A Mn-on-Ga substitution in zinc-blende gallium(III) arsenide (F-43m) (charge -1, 5 unpaired electrons) was studied in r²SCAN, where its distance from Mn to As (the 4 nearest As) equals 2.49 Å and its stretching force constant between Mn and As (the 4 nearest As) equals 5.6 eV/Å².